Computed values

Crystal & Symmetry & Theory & Remark & ω$_{max}$(Γ) [cm^-1] \\
\hline
Nb$_{5}$WV$_{4}$ & P4/mmm, tetragonal & PET-OMat-S (machine-learned potential) & without LO-TO splitting & 236 \\